compound, symmetry, functional, remark, result
"Fm3̄m CaSe(100)/Fd3̄m C(100) interface, coincidence cell 3", -, r²SCAN+rVV10, -, shortest distance across 2.04 Å
P63/mmc C(0001) on I4/mmm Ba2PbO4(001), -, r²SCAN+rVV10, this method failed a lab check: work of separation, work of separation 0.395 J/m²
F4̄3m GaAs(110)/P6₃/m Si₃N₄(101̄0) interface, -, r²SCAN+rVV10 with HSE06 band edges, -, valence offset (film less substrate) 1.04 eV; conduction offset (film less substrate) -3.45 eV
single-layer α-In₂Se₃ (tetrahedral In down)/Ca₂N interface, -, r²SCAN+rVV10, the sheet didn't stay whole, unrelaxed work of separation 3.10 J/m²; spacing 2.29 Å; work function of the contact 3.63 eV; change of vacuum level on adding the sheet 2.09 eV
P4̄3m Cu₃TaSe₄(100) contacted by Pm3̄m TbHg(100), -, r²SCAN+rVV10 with HSE06 band edges, this method failed a lab check: a barrier's change between two metals on one substrate; 4f levels left out, electron barrier 0.922 eV; hole barrier 1.47 eV
Cmc2₁ SrBi₂Ta₂O₉(100)/C2/m Al₂O₃(100) interface, -, r²SCAN+rVV10, -, work of separation 0.933 J/m²; shortest distance across 1.88 Å; interface dipole 0.499 eV
P3̄m1 SnSe₂(0001)/P1̄ Bi₄O₇(010) interface, -, r²SCAN+rVV10 with HSE06 band edges, -, valence offset (film less substrate) -0.422 eV; conduction offset (film less substrate) -1.24 eV
InGaSb (In fraction 0.1875)/AlGaSb (Al fraction 0.125) heterostructure on a (001) InAs substrate, -, HSE06+SOC, -, electron barrier from the first layer into the second 0.171 eV; hole barrier from the first layer into the second 0.124 eV; calculated first layer's gap 0.439 eV; calculated second layer's gap 0.733 eV
ZnCdSe (Zn fraction 0.0625)/Hg₀.₁₈₇₅Cd₀.₀₆₂₅Mg₀.₇₅Se heterostructure on a (001) Zn₀.₁₂₅Cd₀.₈₇₅Se substrate, -, HSE06+SOC, -, electron barrier from the first layer into the second 0.482 eV; hole barrier from the first layer into the second 0.393 eV; calculated first layer's gap 1.41 eV; calculated second layer's gap 2.28 eV
Fm3̄m Li₂Se(110)/I4̄2d AgInS₂(101) interface, -, r²SCAN+rVV10, -, work of separation 0.601 J/m²; shortest distance across 2.35 Å; interface dipole -0.972 eV
"Fm3̄m VN(100)/P3̄m1 MgAl₂C₂(101̄1) interface, coincidence cell 3", -, r²SCAN+rVV10, -, shortest distance across 1.92 Å; interface dipole 0.280 eV
F4̄3m SiC(110)/I4̄2d CdSiAs₂(101) interface, -, r²SCAN+rVV10 with HSE06 band edges, -, valence offset (film less substrate) -1.06 eV; conduction offset (film less substrate) -0.295 eV
I4₁/amd ThCl₄(100)/Fm3̄m Rb₂S(110) interface, -, r²SCAN+rVV10, -, work of separation 0.163 J/m²; shortest distance across 3.17 Å; interface dipole 0.976 eV
BiGeTe₃, "R3̄, no. 148", HSE06 hybrid DFT, -, calculated least direct gap 0.89 eV
Pm3̄m TaIr₃(100)/P4/nmm SnO(001) interface, -, r²SCAN+rVV10, this method failed a lab check: work of separation, work of separation 2.40 J/m²
P6̄m2 NbN(101̄0)/P4₂/mnm CoF₂(110) interface, -, r²SCAN+rVV10, -, shortest distance across 2.16 Å; interface dipole -0.763 eV